HfSe₂.₂₅S₀.₇₅ (P2₁/m, monoclinic), random solid solution | HSE06 | theoretical E_gap: 1.2 eV
AlRhO3 (R-3c), random alloy | HSE06 | theoretical E_gap: 3.3 eV
Ti1.5V2.5O7 (P1), random alloy | HSE06 | theoretical E_gap: 1.6 eV
monoclinic cesium hydroxide (CsOH) (P2₁/m, monoclinic) | r2SCAN+rVV10 | theoretical E_gap: 4.1 eV